Computed values

Ga3AlPN3 [Pm, no. 6] by DFT (r2SCAN) => excess enthalpy over a mechanical mixture of Pm Ga3AlP4 and Pm Ga3AlN4 193.2 meV atom⁻¹
Ga3AlP3N [Pm, no. 6] by hybrid DFT (HSE06) => excess enthalpy over a mechanical mixture of Pm Ga3AlP4 and Pm Ga3AlN4 139.3 meV atom⁻¹
Ga3AlP2N2 [Pm] by DFT (LDA) (remark: doubtful: it includes the strain energy of another functional's geometry) => excess enthalpy over a mechanical mixture of Pm Ga3AlP4 and Pm Ga3AlN4 171.1 meV atom⁻¹